Calculated properties

formula; symmetry; system; functional; remark; result
Br₂ClIn; P1, No. 1; Se_Cl defect (site 2 of 2), 1 in 8; r2SCAN+D3(BJ); -; "net spin moment of the cell 1 μB; largest spin moment on one atom 0.679 μB"
AgF₅Mg₂; Cmcm, No. 63; neutral Oᵢ defect, 48-atom cell, from the pure elements; WC; doubtful: it includes the strain energy of another functional's geometry; formation energy 1.94 eV
Sn3Ge3Si; Cm; neutral Sn vacancy (site 5 of 6), 42-atom cell; rev-vdW-DF2; -; density of states within about 0.4 eV of the Fermi level 0.208 states/eV per atom
Ga₂LaNi₄Y; P6̄m2, No. 187; neutral La_Ni defect (next to 3 Ga, 1 La, 3 Ni and 3 Y), 32-atom cell; DFT (LDA); -; density of states within about 0.4 eV of the Fermi level 0.696 states/eV per atom